Computed values

Calculations on GeSe2 in Ibam (on the lattice of SiSe2) with DFT-LDA yield a hole mass (harmonic mean over directions) of 1.468 m_e.
With r2SCAN meta-GGA, we obtain for β-Si3N4 (at 9 GPa) a hole mass (harmonic mean over directions) of 0.994 m_e.
With r2SCAN meta-GGA, we obtain for ordered Sn0.1Si0.4Ge0.5 in I-4 (+2% uniaxial strain along [100]) a hole mass (harmonic mean over directions) of 0.135 m_e, an energy relative to the unstrained cell of 3.205 meV/atom and a uniaxial stress, positive in tension of 2.378 GPa.
With r2SCAN meta-GGA, we obtain for Ba3HfTi2O9 in Amm2 (+2.4% uniaxial strain along [001]) (remark: doubtful) a hole mass (harmonic mean over directions) of 1.330 m_e and an energy relative to the unstrained cell of 4.333 meV/atom.
Calculations on zinc-blende CdS in F-43m (+1.5% biaxial strain in the (111) plane) with DFT-LDA yield a hole mass (harmonic mean over directions) of 0.237 m_e. Experiment gives unstrained CdS (P63mc) a hole mass of 0.8 m_e (density-of-states).
With rVV10, we obtain for Sn2ZrTiO6 in Pmm2 (remark: doubtful) a hole mass (harmonic mean over directions) of 0.543 m_e.
Calculations on ScGaSnO5 in P2/m with LAK yield a hole mass (harmonic mean over directions) of 5.438 m_e.
With DFT (PBEsol), we obtain for zinc-blende AlAs (+0.5% biaxial strain in the (001) plane) a hole mass (harmonic mean over directions) of 0.215 m_e, an energy relative to the unstrained cell of 0.379 meV/atom and a mean in-plane stress, positive in tension of 0.515 GPa.
With DFT (PBE), we obtain for SiO2 in P6222 (remark: doubtful: the differences between the cells may be largely numerical noise or rounding) a hole mass (harmonic mean over directions) of 3.056 m_e.
With DFT (PBEsol), we obtain for KLaO2 in R-3m (+3.6% biaxial strain in the (10-10) plane) a hole mass (harmonic mean over directions) of 1.653 m_e.
With r2SCAN meta-GGA, we obtain for CsCu2Cl3 in Cmcm (+3% biaxial strain in the (001) plane) (remark: doubtful) a hole mass (harmonic mean over directions) of 4.487 m_e.
With r2SCAN meta-GGA, we obtain for GaAlO3 in R3c a hole mass (harmonic mean over directions) of 1.500 m_e.
With DFT (PBE), we obtain for ScBN2 in Cm (+2% biaxial strain in the (001) plane, other dimensions held) (remark: doubtful) a hole mass (harmonic mean over directions) of 0.919 m_e.
Calculations on Li2BiSbO6 in R3 (+0.8% biaxial strain in the (0001) plane) with DFT (PBEsol) (remark: doubtful) yield a hole mass (harmonic mean over directions) of 3.374 m_e.
Calculations on Pb2ZrSnO6 in Pmm2 with optB88-vdW yield a hole mass (harmonic mean over directions) of 0.694 m_e.
With PBEsol+U, we obtain for SrCaTi2O6 in Cmcm (remark: doubtful) a hole mass (harmonic mean over directions) of 1.613 m_e.
With DFT-LDA, we obtain for Rb4Ca3CdCl12 in Im-3m (+0.75% uniaxial strain along [001]) (remark: doubtful) a hole mass (harmonic mean over directions) of 1.491 m_e.
With DFT (PBEsol), we obtain for ZrGeO4 in I-4m2 (at 8 GPa) (remark: doubtful) a hole mass (harmonic mean over directions) of 4.445 m_e.
With r2SCAN meta-GGA, we obtain for Sn2SiGe7C10 in C2 (+0.75% shear strain between [100] and [001]) a hole mass (harmonic mean over directions) of 0.356 m_e.
With r2SCAN+rVV10, we obtain for WMo3S7Se in P3m1 (-1% biaxial strain in the (0001) plane) a hole mass (harmonic mean over directions) of 1.140 m_e, an energy relative to the unstrained cell of 3.333 meV/atom and a mean in-plane stress, positive in tension of -2.953 GPa.
Calculations on 3C-SiC in F-43m (+0.75% uniaxial strain along [110]) with WC yield a hole mass (harmonic mean over directions) of 0.483 m_e. Measurements on unstrained SiC (3C, F-43m) find a hole mass of 0.45 m_e.
With LDA (VWN), we obtain for ordered Mo0.5W0.5Te2 in P-6m2 (remark: doubtful) a hole mass (harmonic mean over directions) of 0.543 m_e.
Calculations on Mg2HgZnO4 in Amm2 with DFT-LDA (remark: doubtful) yield a hole mass (harmonic mean over directions) of 0.822 m_e.
Calculations on ScGa3Al4N8 in Cm with DFT (PBEsol) (remark: doubtful) yield a hole mass (harmonic mean over directions) of 1.354 m_e.